Calculated properties

[MS0] tetragonal SrGeSSe (space group P4/mmm): formation energy per atom = -1.08 eV/atom
[r2SCAN+rVV10] SrNiF6 (space group R-3m), -4.5% biaxial strain in the (11-20) plane: E(ε) − E(0) = 26.64 meV atom⁻¹, mean in-plane normal stress in the tension-positive convention = -9.051 GPa
[rVV10] monoclinic Pd₂Se₂IBr₃ (space group Pm): volume = 26.2 Å³ per atom
[BEEF-vdW] tetragonal MoNi₆In (space group P4/mmm): volume = 12.7 Å³ per atom
[r²SCAN] AgTlGeF6 (space group P312), -1.5% biaxial strain in the (0001) plane (remark: without LO-TO splitting): ω_max(Γ) = 601 1/cm
[MACE-MPA-0 (machine-learned potential)] tetragonal LaZrCo₂ (space group P4/mmm) (remark: without LO-TO splitting): ω_max(Γ) = 184 1/cm
[GW (G0W0@r2SCAN)] α-lithium aluminium oxide (space group R3̄m): calculated bandgap energy = 9.60 eV
[MACE-MPA-0+D3(BJ) (machine-learned potential)] LiNbOsSi (space group F-43m): K_0 = 253 GPa
[vdW-DF3-opt1] tetragonal NbAg₅ (space group P4/mmm): volume = 16.8 Å³ per atom
[GGA-PBEsol] trigonal Ga₂Al₄N₅P (space group P3m1), +0.75% biaxial strain in the (11-20) plane: electronic density of states near the Fermi level (within about 0.4 eV) = 0.077 states/eV per atom, E(ε) − E(0) = 1.428 meV atom⁻¹, mean in-plane normal stress in the tension-positive convention = 2.384 GPa
[r²SCAN] Na2La4Ta2S11O (space group P1), at 4.5 GPa (remark: without LO-TO splitting): ω_max(Γ) = 643 1/cm
[MS-PBEl] rhombohedral CsRbHCl (space group R3m): average electron effective mass = 0.55 m0